Simulation summary

monoclinic ZrO2 in P21/c, Ca on Zr's site next to Ta on Zr's site, charge 0, spin 1/2, about C1 symmetry, nucleus: Zr with 7 O at 2.07 to 2.22 Å, 2.22 Å from the atom with the most spin / DD-PBE0 on HSE06 geometries (remark: this charge is never the stable one; the isotropic part is numerically unsure by about 3 MHz; the isotropic part lacks core polarization) / ⁹¹Zr Fermi contact term A_iso 9.52 MHz